Computed values

HSE gives Na$_2$Mo$_3$O$_{10}$ (C2/c) a calculated least direct gap of 4.67 eV.
r²SCANh predicts that BaSrLaAlSe$_5$ (Fmmm) has a calculated least direct gap of 2.18 eV, a calculated band gap with spin-orbit coupling of 2.17 eV, a density of 5.24 g/cm³ and an energy above competing phases of 27 meV/atom.
HSE gives HgCdO$_2$ (P4$_1$22) a calculated least direct gap of 2.14 eV, a calculated band gap with spin-orbit coupling of 2.16 eV, a density of 7.73 g/cm³ and an energy above competing phases of 59 meV/atom.
HSE gives Mg$_3$Si$_2$S$_6$ (P$\bar{3}$1c) a calculated least direct gap of 3.96 eV, a density of 2.43 g/cm³ and an energy above competing phases of 33 meV/atom.
HSE predicts that Sr$_3$GaN$_3$ (P6$_3$/m) has a calculated least direct gap of 1.55 eV and a calculated band gap with spin-orbit coupling of 1.44 eV.
HSE predicts that ZrSeS (P$\bar{3}$m1) has a calculated least direct gap of 1.47 eV and a calculated band gap with spin-orbit coupling of 0.79 eV. In experiments on ZrSeS (P-3m1), the band gap is 1.46 eV (single crystal, n-type, approximate).
HSE gives Ca$_7$Ge$_2$S$_6$ (R$\bar{3}$m) a calculated least direct gap of 0.63 eV and a calculated band gap with spin-orbit coupling of 0.27 eV.
r²SCAN predicts that Mg$_2$TlSn$_2$As$_5$ (P1) has a calculated least direct gap of 0.35 eV and a calculated band gap with spin-orbit coupling of 0.26 eV.
HSE predicts that Tl3BaV5O15 (P-1) has a calculated least direct gap of 3.67 eV.
HSE06+D3 predicts that GaAlAs$_2$ (R3m) has a calculated least direct gap of 2.09 eV, a calculated band gap with spin-orbit coupling of 1.81 eV, a density of 4.63 g/cm³ and an energy above competing phases of 3 meV/atom.
HSE gives LuAlO3 (Pnma) a calculated least direct gap of 7.71 eV.
r²SCAN+U gives Na2Ti3Cl8 (R-3m) a calculated least direct gap of 2.21 eV.
HSE predicts that RbNa2PO4 (I-42m) has a calculated least direct gap of 6.10 eV.
r²SCAN+U predicts that AgFeO$_3$ (Pnma) has a calculated least direct gap of 0.93 eV.
r²SCANh gives Sr$_5$Cu$_{12}$MnSi$_6$Se$_{24}$ (C2) a calculated least direct gap of 1.80 eV, a density of 4.90 g/cm³ and an energy above competing phases of 48 meV/atom.
HSE06+D3 predicts that Y$_2$CI$_2$ (R$\bar{3}$m) has a calculated least direct gap of 1.49 eV, a calculated band gap with spin-orbit coupling of 0.75 eV, a density of 5.77 g/cm³ and an energy above competing phases of -15 meV/atom.
HSE gives Li4MgO3 (R-3m) a calculated least direct gap of 6.86 eV.
HSEsol gives AgInSeS (I2$_1$2$_1$2$_1$) a calculated least direct gap of 1.15 eV, a density of 5.45 g/cm³ and an energy above competing phases of 4 meV/atom.
HSE gives KCuZrTeSe$_2$ (Cmcm) a calculated least direct gap of 0.45 eV and a calculated band gap with spin-orbit coupling of 0.35 eV.
HSE predicts that NaSrGaTeO6 (I-4) has a calculated least direct gap of 2.63 eV.
HSE gives caesium magnesium phosphate (CsMgPO$_4$) (Pnma) a calculated least direct gap of 6.18 eV, a density of 3.42 g/cm³ and an energy above competing phases of -58 meV/atom.
r²SCANh gives Li$_2$MgHf$_2$N$_4$ (R$\bar{3}$m) a calculated least direct gap of 3.55 eV, a calculated band gap with spin-orbit coupling of 2.53 eV, a density of 7.98 g/cm³ and an energy above competing phases of 9 meV/atom.
HSE predicts that Cu2Al2SeS3 (C2) has a calculated least direct gap of 2.86 eV and a calculated band gap with spin-orbit coupling of 2.86 eV.
HSE predicts that Nd2CoO4 (I4/mmm) (remark: 4f levels left out) has a calculated least direct gap of 3.53 eV.